rev-vdW-DF2 run on La8Te [P-62m], +4.5% biaxial strain in the (11-20) plane, other dimensions held finished: N(E) within ~0.2 eV of E_F = 1.496 states/eV per atom
AM05 run on NiCu4 [R-3m], -2.4% uniaxial strain along [0001] finished: N(E) within ~0.2 eV of E_F = 0.472 states/eV per atom
RPBE run on Ni2GeSi [Pmc21] finished: N(E) within ~0.2 eV of E_F = 0.317 states/eV per atom
GGA-PBE run on TiGeSi [F222], -1% uniaxial strain along [001] finished: N(E) within ~0.2 eV of E_F = 0.362 states/eV per atom, strain energy E_s = 1.672 meV per atom, uniaxial tensile stress (negative in compression) = -3.442 GPa
rev-vdW-DF2 run on niggliite (PtSn), -1.5% uniaxial strain along [0001] finished: N(E) within ~0.2 eV of E_F = 0.391 states/eV per atom, avg. Fermi velocity v_F = 9.624 10⁵ m/s, strain energy E_s = 3.535 meV per atom, uniaxial tensile stress (negative in compression) = -3.602 GPa
GGA-PBE run on TiTaO4 [I-4m2] finished: N(E) within ~0.2 eV of E_F = 0.688 states/eV per atom, degree of spin polarisation around E_F = 89.00 %, highest spin magnetic moment among all atomic sites = 0.520 Bohr magnetons
GGA-PBEsol run on CoPt2NiSi2 [R3m], at 12 GPa finished: N(E) within ~0.2 eV of E_F = 0.614 states/eV per atom
GGA-PBEsol run on SnCdZnO3 [Imm2] finished: N(E) within ~0.2 eV of E_F = 0.115 states/eV per atom